Calculated properties

DFT (r2SCAN) predicts that LiTaMoO₆ (P31c) (gap: G0W0, wavelength: 285, thickness: 500) has a theoretical EP at the smallest direct gap of 0.08 eV.
DFT (r2SCAN) gives ThO2 (Fm-3m) a theoretical EP at the smallest direct gap of 0.01 eV.
r2SCAN+rVV10 predicts that Sr3NbAs3O (Pnma) has a theoretical EP at the smallest direct gap of 0.15 eV.
r2SCAN+rVV10 gives Rb₂NaAs (P6₃/mmc) a theoretical EP at the smallest direct gap of 0.00 eV and a theoretical absorption onset relative to the band gap of 0.28 eV.
r2SCAN+rVV10 gives Na₅MgSnSb (R3m) a theoretical EP at the smallest direct gap of 7.65 eV and a theoretical absorption onset relative to the band gap of 0.49 eV.
r2SCAN+rVV10 predicts that Cs₃H(SH)₂ (C2/m) (gap: HSE06, wavelength: 589, thickness: 500) has a theoretical EP at the smallest direct gap of 1.57 eV.
r2SCAN+rVV10 gives gallium(II) sulfide (GaS) (R3̄m) a theoretical EP at the smallest direct gap of 2.44 eV.
DFT (r2SCAN) gives magnesium indium selenide (MgIn₂Se₄) (R3̄m) a theoretical EP at the smallest direct gap of 1.18 eV and a theoretical absorption onset relative to the band gap of 0.80 eV.
r2SCAN+rVV10 gives SiICl (C2/m) a theoretical EP at the smallest direct gap of 0.67 eV.
DFT (r2SCAN) gives AgNbMoO₆ (P2₁) (gap: G0W0, wavelength: 589, thickness: 500) a theoretical EP at the smallest direct gap of 0.11 eV.
r2SCAN+rVV10 gives Mg₂MoTe₂Cl₄ (P3m1) a theoretical EP at the smallest direct gap of 1.40 eV.
DFT (r2SCAN) predicts that Na₁₄F₁₃ (Fm3̄m) has a theoretical EP at the smallest direct gap of 1.06 eV.
r2SCAN+rVV10 gives monoclinic indium monoselenide (C2/m) a theoretical EP at the smallest direct gap of 2.97 eV and a theoretical absorption onset relative to the band gap of 0.31 eV.
r2SCAN+rVV10 gives Tl₃SbTe₃ (P1) (gap: HSE06, wavelength: 589, thickness: 500) a theoretical EP at the smallest direct gap of 0.62 eV.
DFT (r2SCAN) predicts that NaGa₅Ti₂O₁₂ (Pbam) has a theoretical EP at the smallest direct gap of 0.00 eV.
DFT (r2SCAN) predicts that HgAsO₃ (P3̄1m) has a theoretical EP at the smallest direct gap of 4.05 eV.